First-principles data

Within DFT-HSE06, Mg on Hf's site next to Ti on Hf's site in HfO2 (space group Pca21) (charge -1, spin 1/2, about C1 symmetry, nucleus: Hf with 7 O at 2.03 to 2.27 Å, 2.24 Å from the atom with the most spin) (remark: this charge is never the stable one; the electron may be partly the host's own) is found to have a site spin magnetisation (Voronoi-cell integration) of -0.012 electrons, a l = 1 component of the spin population in the atom's PAW sphere of -0.001 electrons and a d contribution to the site's PAW-sphere spin magnetisation of -0.011 electrons.

Technetium replacing silicon in 4H-SiC (space group P6_3mc) (4H polytype, charge 0, spin 1/2, on the quasi-cubic site of Si, about C1 symmetry, nucleus: Tc with 4 C at 1.97 to 2.04 Å, part of the defect and with the most spin) was studied in DD-PBE0 on HSE06 geometries, where its site spin magnetisation (Voronoi-cell integration) equals 0.800 electrons.